First-principles data

crystal; case; theory; remark; isotropic ²⁷Al HFCC [MHz]; ²⁷Al anisotropic hyperfine constant b (A∥ = a + 2b) [MHz]
AlN; tantalum atom occupying an aluminum lattice site (Ta_Al), charge +1, spin 1/2, about Cs symmetry, nucleus: Al with 4 N at 1.86 to 1.93 Å, 2.99 Å from the atom with the most spin, mean of 2 alike; DD-PBE0 on HSE06 geometries; the isotropic part lacks core polarization; 7.50; 0.47